Computed values

WMo<sub>2</sub>Se<sub>4</sub>Te<sub>2</sub>, two-dimensional structure / optB86b-vdW (remark: doubtful) / EA 4.28 eV
Hf<sub>4</sub>AuSnN<sub>2</sub> (space group P-6m2) / HSE (remark: doubtful: it includes the strain energy of another functional's geometry) / ΔE<sub>f</sub> -1.10 eV per atom
Sn<sub>2</sub>As<sub>2</sub>Te<sub>5</sub> (space group P-3m1), S substitutional on Te (S<sub>Te</sub>) (next to 3 As), sublattice concentration 1/20 / r2SCAN+rVV10 / length of lattice vector a 4.238 Å / unit-cell parameter c 17.09 Å / average of the 3 shortest interatomic distances from the doping site 2.670 Å / relative change in volume per atom -0.407 %
tetragonal spinel ZnV<sub>2</sub>O<sub>4</sub>, Ru substitutional on vanadium (Ru<sub>V</sub>), sublattice concentration 1/8 / r²SCAN / N(E) within ~0.4 eV of E<sub>F</sub> 0.326 states/eV per atom / DOS spin polarization near E<sub>F</sub> 11.17 % / total magnetization of the cell 1.149 Bohr magnetons / largest single-site spin moment (m<sub>max</sub>) 1.610 Bohr magnetons
RuZn4 (space group I4/m) / HSE / N(E) within ~0.4 eV of E<sub>F</sub> 0.222 states/eV per atom
SrZrSe<sub>3</sub> (space group Pnma) / GGA-PBEsol / cell volume per atom 24.9 Å³/atom
MgLa2CBi (space group P4/mmm) / r²SCAN (remark: doubtful) / N(E) within ~0.4 eV of E<sub>F</sub> 0.455 states/eV per atom
ScRh<sub>2</sub>PtB (space group P2/m) / DFT-LDA / N(E) within ~0.4 eV of E<sub>F</sub> 0.172 states/eV per atom
W<sub>3</sub>Ni<sub>2</sub>N (space group P4<sub>1</sub>32) / HSE / N(E) within ~0.4 eV of E<sub>F</sub> 0.398 states/eV per atom
MoNiB2 (space group P21/m), (010) surface, 6.0 Å film / MACE-MPA-0 (machine-learned potential) / surface formation energy 3.06 J/m2
AcPtI, Br substitutional on I (Br<sub>I</sub>) in a sheet, 25% Br doping / r²SCAN / calculated width of the largest electronic gap close to E<sub>F</sub> 1.038 eV / calculated HOMO-LUMO energy gap ΔE<sub>HL</sub> 1.038 eV
WMo<sub>2</sub>Ge<sub>6</sub> (space group Fmmm), (0 1 0) face, 8.2 Å thick film / r2SCAN+rVV10 / vacuum work function 4.57 eV